Formula & Space group & System & Functional & Remark & Result & experiment \\
\hline
Co2SiO4 & Fd-3m & transition: Curie & r²SCAN+U fit to orders & - & Curie-Weiss temperature from energy mapping 68 K & Co2SiO4 (orthorhombic, Pnma): Curie-Weiss temperature -65 K \\
NiCoF6 & #14 & - & r²SCAN+U & - & ΔE_f -1.97 eV per atom & - \\
TaVW2B6 & #38 & - & DFT-r2SCAN & - & ΔE_f -0.58 eV per atom & - \\
KMg4P3 & #166 & - & HSEsol & - & magnetization M 0.00 Bohr magnetons per atom & - \\
SrNd2O4 & #62 & - & DFT-HSE06 & 4f levels left out & calculated minimum direct band gap 4.75 eV & - \\
TlAu2VO4 & #114 & - & DFT-r2SCAN & - & ρ_calc 7.97 g/cm3; energy above the lowest-energy combination of other phases 61 meV/atom; cohesive energy of the solid 4.42 eV per atom & - \\
FeNbVO6 & #102 & element: Li & r²SCAN+U & - & mean potential for lithium intercalation 2.31 V; gravimetric capacity when filled with Li 173 mAh/g & - \\
NaLa2TaO6 & P21/c & - & r²SCAN+rVV10 & - & atomic volume 13.7 A^3/atom & - \\
trirutile-type Bi2MgO6 & - & - & DFT-HSE06 & - & calculated energy band gap 1.04 eV & band gap 1.8 eV (approximate, n-type conducting) \\
Ba(OH)2·2H2O & #8 & - & DFT-HSE06 & - & calculated energy band gap 6.36 eV & - \\
NaLaCdF6 & #143 & - & DFT-HSE06 & - & ΔE_f -3.32 eV per atom & - \\
LiSrF3 & #167 & - & DFT-HSE06 & - & calculated minimum direct band gap 9.70 eV; ρ_calc 4.32 g/cm3; energy above the lowest-energy combination of other phases 59 meV/atom & - \\